Calculated properties

optB88-vdW//rev-vdW-DF2 predicts that Rh(CH2CHCHCH2)Cp adsorbed on Rh(111) precovered with 5.7 NH per nm² (1.57 nm² cell) (remark: the same calculation in rev-vdW-DF2 missed its lab check on clean surfaces) has a formation energy (against Rh(CH2CHCHCH2)Cp(g)) of -1.05 eV and a ΔE_ads relative to the clean surface (positive = weaker adsorption) of 1.75 eV. RPBE//rev-vdW-DF2 predicts that Ir(CO)₃* on CH₃C-precovered Ir(111), 6.2 CH₃C nm⁻² (slab cell with a surface area of 1.61 nm²) (remark: the same calculation in rev-vdW-DF2 missed its lab check on clean surfaces) has a formation energy referenced to solid Ir and gas-phase CH₄, H₂O and H₂ of 6.42 eV. r²SCAN+rVV10//rev-vdW-DF2 gives Al(C₂H₅)₂ adsorbate on NiAl(100), Al-terminated (remark: the same calculation in rev-vdW-DF2 missed its lab check) an E_form (ref. Al(s), CH₄(g), H₂(g)) of 1.63 eV. rev-vdW-DF2 predicts that Co/Si-terminated CoSi₂(110) with adsorbed Co(CH₂CHCH₂)(CO)₂ (remark: this method missed its lab check) has a formation energy referenced to solid Co and gas-phase CH₄, H₂O and H₂ of 4.82 eV.